According to r²SCAN+rVV10, InGa4P5 [I-4] has a computed bandgap energy of 1.86 eV.
At the SOGGA level, Hf1 N3 Zr2 [Immm] (constrained to the Zr2NbN3 lattice) shows a density of states within about 0.2 eV of the Fermi energy of 0.303 states/eV per atom.
According to PBEsol+DMFT, SrMnGe [P4/nmm] has a largest long-lived d-shell local moment in the paramagnetic state of 2.572 μ_B and a maximum instantaneous local moment of a d shell of 3.005 μ_B.
At the DFT-r2SCAN level, ordered NaMgSb0.5As0.5 [P4/nmm] (periodic 2/2 multilayer) shows a mean atomic volume of 25.1 Å³/atom.